DFT results

Si on Hf's site next to a vacancy of O in monoclinic HfO2 [P21/c] (charge -2, on the O site with 3 Hf at 2.04 to 2.14 Å) was studied in DFT (r2SCAN) (remark: such values missed their lab check, which had only other elements; the frozen core may make Hf's shifts 10 to 20% too large), where its initial-state Hf 4f BE shift vs. pristine bulk (one atom, 2.4 Å from defect center) equals -0.72 eV, its initial-state Hf 4f BE shift vs. pristine bulk (one atom, 2.6 Å from defect center) equals -0.11 eV, its initial-state Hf 4f BE shift vs. pristine bulk (one atom, 3.9 Å from defect center) equals -0.37 eV, its initial-state Hf 4f BE shift vs. pristine bulk (one atom, 4.0 Å from defect center) equals -0.57 eV and its initial-state Hf 4f BE shift vs. pristine bulk (one atom, 4.3 Å from defect center) equals -0.58 eV.
Within DFT (r2SCAN), Y on Hf's site in HfSiO4 [I41/amd] (charge -1) (remark: such values missed their lab check, which had only other elements; the frozen core may make Hf's shifts 10 to 20% too large) is found to have a Hf 4f binding-energy shift from the defect-free crystal in the initial-state approximation (average of 4 atoms 3.6 Å from the defect center) of -0.34 eV.
An O monovacancy (VO) in ordered Hf0.5Zr0.5O2 [Pc] (polar o-phase, (001) planes stacked Hf/Zr/Hf/Zr, q = 0, O site with 2 × d(Hf–O) of 2.12–2.24 Å and 2 × d(Zr–O) of 2.15–2.26 Å) was studied in DFT (r2SCAN) (remark: such values missed their lab check, which had only other elements; the frozen core may make Hf's shifts 10 to 20% too large), where its initial-state Hf 4f BE shift vs. pristine bulk (one atom, 2.1 Å from defect center) equals -0.08 eV and its initial-state Hf 4f BE shift vs. pristine bulk (one atom, 2.2 Å from defect center) equals -0.24 eV.